Calculated properties

* Sr$_3$Zn$_2$Bi$_4$ (space group C2/m, No. 12): r2SCAN+rVV10 Drude plasma frequency 1.99 eV, Fermi-surface rms average of v$_F$ 5.23 ×10⁵ m/s, resistivity–mean free path product (ρλ) 68.1 ×10⁻¹⁶ Ω m², smallest principal plasma frequency 0.95 eV, largest principal value of ω$_p$ 2.57 eV, ρ × λ (best axis) 45.9 ×10⁻¹⁶ Ω m²
* HfTi$_3$In$_2$C$_2$ (space group P3m1, No. 156): r2SCAN mean Hf Bader volume 14.0 Å^3, mean Ti Bader volume 10.3 Å^3, mean In Bader volume 26.4 Å^3, mean C Bader volume 13.9 Å^3
* RbNiNp2S4 (space group Cmcm): r2SCAN calculated E$_g$ (with SOC) 0.00 eV
* Tm$_4$B$_3$C$_4$ (space group P$\bar{1}$, No. 2): r2SCAN reflectivity (450 nm) 29 %, reflectivity (550 nm) 30 %, reflectivity (633 nm) 31 %, reflectivity (650 nm) 31 %